First-principles data

r2SCAN run on FeNi₅Al₄ (space group P4/mmm) finished: bare Drude plasma energy = 5.89 eV, minimum unscreened ħω_p over polarizations = 5.30 eV, lowest bulk plasmon energy = 17.55 eV, −ε′/ε″ (633 nm) = 0.14, opaque-surface solar absorptance α_sol = 39 %, visible transmittance T_vis at a film thickness of 10 nm = 37 %